Within r²SCAN0, PdSi7O16 (space group C2) is found to have a formation energy of -2.58 eV/atom.

GaCo2Nd2 (space group Immm, no. 71) was studied in r2SCAN, where its formation energy equals -0.22 eV/atom.